Calculated properties

amorphous InGaZnO4 of low density (5.24 g/cm³), In atom (bonded to 6 O; 2.69 Å from the defect) at an O vacancy (charge +2; the missing O was bonded to 1 In and 2 Ga; nearest metals Ga at 1.9 Å, Ga at 2.2 Å, In at 2.7 Å, Ga at 3.2 Å and Zn at 3.5 Å) by DFT (r2SCAN) (remark: not checked against measurements; a learned potential made the glass; without the cell's charged background, about 0.2 eV higher per unit of positive charge; with the core hole its sign may differ) => initial-state indium 1s core-electron binding energy minus its mean value in the film without defects 0.62 eV, initial-state In 1s core-level binding energy shift relative to the same atom in the defect-free structure 0.13 eV